Calculated properties

Formula	Space group	Case	Method	Remark	Direct nonradiative multiphonon electron capture cross section at T = 300 K, initial charge state -2 [cm²]
monoclinic HfO<sub>2</sub>	P2<sub>1</sub>/c	(Nb<sub>Hf</sub> + Vac<sub>O</sub>) complex, 3-coordinate O site, mean O–Hf bond length 2.08 Å, spin-only moments 1 μB (charge -2) and 2 μB (charge -3), charge -2 in a higher-lying local minimum	r²SCAN + one-dimensional multiphonon theory with HSE06 coupling	the spin is unsure; such values missed their lab check badly, and real capture can be far faster	1.4e-20